First-principles data

short-circuited Mo(110)/Hf$_{0.5}$Zr$_{0.5}$O$_{2}$(001)/Mo(110) capacitor with a polar Pca2_1 film, 8 cation planes thick, ordered alloy, bcc Mo strained to fit the film, abrupt single-domain model, polarization counted from cubic fluorite, with Sr in place of all the outermost cations and 1 O removed for each outermost cation at its top interface, polarized away from the top interface by LDA on r2SCAN+rVV10 geometries (remark: the same calculation in HSE06 missed its lab check) -> electron barrier (interface that the polarization points away from) 1.88 eV, electron barrier (interface that the polarization points toward) 1.22 eV, hole barrier (interface that the polarization points away from) 2.11 eV, hole barrier (interface that the polarization points toward) 2.77 eV
shorted thin-film capacitor of wurtzite-structured Al$_{0.67}$Sc$_{0.33}$N(0001) with Ti-terminated TiN(111) as top and bottom electrodes, 8 cation planes thick, ordered alloy with zigzag chains of the rarer cation, rock-salt TiN strained to fit the film, abrupt single-domain model, with Al in place of all the outermost cations at its top interface, polarized toward the top interface by PBEsol with a finer k-mesh on r2SCAN+rVV10 geometries (remark: the same calculation in HSE06 missed its lab check; the electrode is strained by up to 5.6%) -> electron barrier (interface that the polarization points away from) 0.41 eV, electron barrier (interface that the polarization points toward) 1.40 eV, hole barrier (interface that the polarization points away from) 2.43 eV, hole barrier (interface that the polarization points toward) 1.45 eV
shorted metal-ferroelectric-metal structure of Pca2_1 Hf$_{0.5}$Zr$_{0.5}$O$_{2}$(001) with Ti-terminated TiN(111) as top and bottom electrodes, 8 cation planes thick, ordered alloy, rock-salt TiN strained to fit the film, abrupt single-domain model, polarization counted from cubic fluorite, with Nb in place of all the outermost cations and 1/2 O added for each outermost cation at its top interface, polarized away from the top interface by LDA on r2SCAN+rVV10 geometries (remark: the same calculation in HSE06 missed its lab check; the film became distorted at an interface) -> electron barrier (interface that the polarization points away from) 1.41 eV, electron barrier (interface that the polarization points toward) 0.24 eV, hole barrier (interface that the polarization points away from) 2.55 eV, hole barrier (interface that the polarization points toward) 3.72 eV
T-phase (P4mm) PbZr$_{0.5}$Ti$_{0.5}$O$_{3}$ (001) layer between two grounded V (001) contacts, 17 cation planes thick, ending in (Zr,Ti)O2, ordered alloy, bcc V strained to fit the film, abrupt single-domain model by RPBE on r2SCAN+rVV10 geometries (remark: the same calculation in HSE06 missed its lab check; the electrode is strained by up to 5.3%; carriers spilled into the film in r2SCAN+rVV10, so barriers and fields reflect a pinned band edge, not the interface; electrons in the film probably pin an interface's barrier) -> electron barrier (interface that the polarization points away from) 0.06 eV, electron barrier (interface that the polarization points toward) -0.17 eV, hole barrier (interface that the polarization points away from) 2.42 eV, hole barrier (interface that the polarization points toward) 2.65 eV
a shorted capacitor of polar (Pca21) Hf0.5Zr0.5O2 (111) between Ir(111) electrodes, 6 cation planes thick, ordered alloy, fcc Ir strained to fit the film, abrupt single-domain model, polarization counted from cubic fluorite, with 1/2 O added and 1/2 H added for each outermost cation at its top interface, polarized away from the top interface by PBEsol with a finer k-mesh on r2SCAN+rVV10 geometries (remark: the same calculation in HSE06 missed its lab check) -> electron barrier (interface that the polarization points away from) 2.24 eV, electron barrier (interface that the polarization points toward) 2.02 eV, hole barrier (interface that the polarization points away from) 1.78 eV, hole barrier (interface that the polarization points toward) 2.00 eV
(001)-oriented tetragonal P4mm PbTiO$_{3}$ sandwiched between SrO-terminated SrRuO$_{3}$(001) (bottom) and Pt(001) (top), with the electrodes shorted, 17 cation planes thick, ending in TiO2, cubic perovskite SrRuO3 and fcc Pt strained to fit the film, abrupt single-domain model, polarized away from the top interface by TASK on r2SCAN+rVV10 geometries (remark: the same calculation in HSE06 missed its lab check; carriers spilled into the film in r2SCAN+rVV10, so barriers and fields reflect a pinned band edge, not the interface) -> electron barrier (interface that the polarization points away from) 0.87 eV, electron barrier (interface that the polarization points toward) -0.42 eV, hole barrier (interface that the polarization points away from) 1.62 eV, hole barrier (interface that the polarization points toward) 2.91 eV
a shorted capacitor of polar (Pca21) Hf0.5Zr0.5O2 (111) between Ru(0001) electrodes, 6 cation planes thick, ordered alloy, hcp Ru strained to fit the film, abrupt single-domain model, polarization counted from cubic fluorite, with Zr in place of all the outermost cations at its top interface, polarized away from the top interface by PBEsol on r2SCAN+rVV10 geometries (remark: the same calculation in HSE06 missed its lab check) -> electron barrier (interface that the polarization points away from) 1.57 eV, electron barrier (interface that the polarization points toward) 1.74 eV, hole barrier (interface that the polarization points away from) 2.44 eV, hole barrier (interface that the polarization points toward) 2.28 eV
shorted metal/Al$_{0.86}$B$_{0.14}$N/metal structure ((0001)-oriented wurtzite film, Ti(0001) electrodes), 8 cation planes thick, ordered alloy with zigzag chains of the rarer cation, hcp Ti strained to fit the film, single domain by HSE06 band edges on the r2SCAN+rVV10 line-up (remark: this method missed its lab check; an electrode reconstructed; an interface reacted) -> electron barrier (interface that the polarization points away from) 1.72 eV, electron barrier (interface that the polarization points toward) 1.72 eV, hole barrier (interface that the polarization points away from) 3.78 eV, hole barrier (interface that the polarization points toward) 3.78 eV
shorted metal-ferroelectric-metal structure of Pca2_1 ZrO$_{2}$(001) with N-terminated VN(111) as top and bottom electrodes, 8 cation planes thick, rock-salt VN strained to fit the film, abrupt single-domain model, polarization counted from cubic fluorite by PBEsol on r2SCAN+rVV10 geometries (remark: the same calculation in HSE06 missed its lab check; the electrode is strained by up to 5.0%; an electrode reconstructed) -> electron barrier (interface that the polarization points toward) 2.48 eV, hole barrier (interface that the polarization points toward) 1.40 eV
a shorted capacitor of tetragonal (P4mm) BaTiO3 (001) on SrO-ended SrRuO3(001) and under Al(001), 17 cation planes thick, ending in TiO2, cubic perovskite SrRuO3 and fcc Al strained to fit the film, abrupt single-domain model, polarized away from the top interface by LDA on r2SCAN+rVV10 geometries (remark: the same calculation in HSE06 missed its lab check; an electrode reconstructed; sensitive to spin; carriers spilled into the film in r2SCAN+rVV10, so barriers and fields reflect a pinned band edge, not the interface) -> electron barrier (interface that the polarization points away from) -0.30 eV, electron barrier (interface that the polarization points toward) 0.03 eV, hole barrier (interface that the polarization points away from) 2.08 eV, hole barrier (interface that the polarization points toward) 1.75 eV
shorted metal-ferroelectric-metal structure of Pca2_1 Hf$_{0.5}$Zr$_{0.5}$O$_{2}$(001) with O-terminated IrO$_{2}$(100) as top and bottom electrodes, 8 cation planes thick, ordered alloy, rutile IrO2 strained to fit the film, abrupt single-domain model, polarization counted from cubic fluorite, with 1 O added for each outermost cation at its top interface, polarized away from the top interface by HSE06 band edges on the r2SCAN+rVV10 line-up (remark: this method missed its lab check; the film became distorted at an interface) -> electron barrier (interface that the polarization points away from) 4.30 eV, electron barrier (interface that the polarization points toward) 2.26 eV, hole barrier (interface that the polarization points away from) 1.48 eV, hole barrier (interface that the polarization points toward) 3.52 eV
shorted thin-film capacitor of wurtzite-structured ZnO(0001) with N-terminated TiN(111) as top and bottom electrodes, 8 cation planes thick, rock-salt TiN strained to fit the film, single domain by r2SCAN+rVV10 (remark: the same calculation in HSE06 missed its lab check; an electrode reconstructed; an interface reacted) -> electron barrier (interface that the polarization points away from) 0.74 eV, electron barrier (interface that the polarization points toward) 0.42 eV, hole barrier (interface that the polarization points away from) 0.45 eV, hole barrier (interface that the polarization points toward) 0.77 eV
metal-ferroelectric-metal stack of (111)-oriented Pca2_1 Hf$_{0.5}$Zr$_{0.5}$O$_{2}$ and Pt(111) electrodes at zero bias, 6 cation planes thick, ordered alloy, fcc Pt strained to fit the film, abrupt single-domain model, polarization counted from cubic fluorite, with W in place of all the outermost cations and 1 O added for each outermost cation at its top interface, polarized toward the top interface by RPBE on r2SCAN+rVV10 geometries (remark: the same calculation in HSE06 missed its lab check; an electrode reconstructed; the film became distorted at an interface) -> electron barrier (interface that the polarization points away from) 2.08 eV, electron barrier (interface that the polarization points toward) 1.68 eV, hole barrier (interface that the polarization points away from) 2.13 eV, hole barrier (interface that the polarization points toward) 2.53 eV
short-circuited RhAl/PbZr$_{0.5}$Ti$_{0.5}$O$_{3}$/RhAl (001) heterostructure with Rh-terminated RhAl and with PbZr$_{0.5}$Ti$_{0.5}$O$_{3}$ in the tetragonal P4mm phase, 16 cation planes thick, ending in (Zr,Ti)O2 below and PbO above, ordered alloy, CsCl-type RhAl strained to fit the film, abrupt single-domain model, polarized away from the top interface by TASK on r2SCAN+rVV10 geometries (remark: the same calculation in HSE06 missed its lab check; the electrode is strained by up to 5.2%; a band edge is near the Fermi level in r2SCAN+rVV10, so carriers may spill into the film) -> electron barrier (interface that the polarization points away from) 1.85 eV, electron barrier (interface that the polarization points toward) 0.12 eV, hole barrier (interface that the polarization points away from) 1.58 eV, hole barrier (interface that the polarization points toward) 3.31 eV
ZrO$_{2}$(001) thin-film capacitor (polar Pca21 phase, VO$_{2}$-terminated SrVO$_{3}$(001) electrodes, short-circuited), 8 cation planes thick, cubic perovskite SrVO3 strained to fit the film, abrupt single-domain model, polarization counted from cubic fluorite by PBEsol with a finer k-mesh on r2SCAN+rVV10 geometries (remark: the same calculation in HSE06 missed its lab check; the electrode is strained by up to 6.3%; an electrode reconstructed; sensitive to spin) -> electron barrier (interface that the polarization points away from) 0.94 eV, hole barrier (interface that the polarization points toward) 1.54 eV
(001)-oriented tetragonal P4mm BaTiO$_{3}$ sandwiched between SrO-terminated SrRuO$_{3}$(001) (bottom) and Ag(001) (top), with the electrodes shorted, 17 cation planes thick, ending in TiO2, cubic perovskite SrRuO3 and fcc Ag strained to fit the film, abrupt single-domain model, polarized away from the top interface by RPBE on r2SCAN+rVV10 geometries (remark: the same calculation in HSE06 missed its lab check; sensitive to spin; carriers spilled into the film in r2SCAN+rVV10, so barriers and fields reflect a pinned band edge, not the interface) -> electron barrier (interface that the polarization points away from) -0.05 eV, electron barrier (interface that the polarization points toward) 0.04 eV, hole barrier (interface that the polarization points away from) 1.96 eV, hole barrier (interface that the polarization points toward) 1.87 eV